Calculated properties

## an O vacancy near the interface of amorphous Al2O3 on ZnO(11-20), 3.5 Å into the amorphous Al2O3 from interface 2, at a site bonded to 3 Al
HSE results
remark: one site in one model; this method missed its lab check
isotropic Al-27 hyperfine coupling constant of the atom with the largest spin density, charge state +1: 549.5 MHz

## an O vacancy with added H near the interface of Al2O3 on As-terminated In0.5Ga0.5As(001), 1.0 Å into the amorphous Al2O3 from interface 1, the upper As-terminated (001) face of In0.5Ga0.5As against Al2O3
HSE results
remark: one site in one model; this method missed its lab check
isotropic Al-27 hyperfine coupling constant of the atom with the largest spin density, charge state 0: 590.1 MHz